Calculated properties

ScFeNi2C [P4/mmm] was studied in r²SCAN, where its net magnetic moment μ equals 0.00 μ_B/atom.

Within HSE06, C5H6BrClN4 [C2/c] is found to have a computed E_gap of 4.32 eV.

Within r²SCAN, Hf4CoZn3 [P4/mmm] is found to have a plasma frequency of 2.54 eV, a r.m.s. Fermi speed of 2.49 ×10⁵ m/s, a λ × ρ_0 of 22.5 ×10⁻¹⁶ Ω m², a lowest free-carrier plasma energy of 2.01 eV, a maximum plasma frequency of 2.77 eV and a product of bulk resistivity and mean free path (ρ_0λ) along the optimal axis of 19.7 ×10⁻¹⁶ Ω m².

Mg3Au4Zn2 [C2/m] was studied in r²SCAN, where its Au 5d orbital occupancy per atom equals 9.8, its band center ε_5d − E_F of occupied Au states equals -5.16 eV, its Zn 3d orbital occupancy per atom equals 10 and its band center ε_3d − E_F of occupied Zn states equals -7.81 eV.

Within r²SCAN, Sc8IrGa3 [P63mc] is found to have a V_zz(Ga) of 4.06 ×10²¹ V/m², a η of the EFG at Ga of 0.30, an absolute value of the nuclear quadrupole coupling constant of gallium of 16.8 MHz and a maximum gallium nuclear quadrupole resonance (NQR) frequency of 8.53 MHz.

CdTh(PO4)2 [P-1] was studied in r²SCAN, where its atomic volume equals 11.8 A^3/atom.

Ca2CrO4 [Pna21] was studied in r²SCAN+U, where its m_h* (∥ c) equals 5.1 m_0.

ThAu2P2 [P-3m1] was studied in r²SCAN, where its CBM effective mass equals 0.25 m_0.

Within r²SCAN+U, MgTi3O6 [R-3] is found to have an atomic volume of 10.9 A^3/atom.

Cs2SrPbBr6 [P4/mmm] was studied in r²SCAN+rVV10, where its m*_DOS (electrons) equals 1.4 m_0, its 300 K effective density of conduction-band states N_C equals 4.2e+19 per cm³, its energy separation to the next conduction band equals 0.00 eV, its effective mass of holes equals 0.28 m_0, its density of states effective mass of holes equals 0.38 m_0 and its effective density of states in the valence band at room temperature equals 5.8e+18 per cm³.

Within r²SCAN, Ba6AmO8 [Fm-3m] is found to have an atomic volume of 21.6 A^3/atom.

Bi3InMo2O12 [C2/c] was studied in r²SCAN, where its absolute value of the nuclear quadrupole coupling constant of molybdenum equals 2.45 MHz and its maximum molybdenum nuclear quadrupole resonance (NQR) frequency equals 0.701 MHz.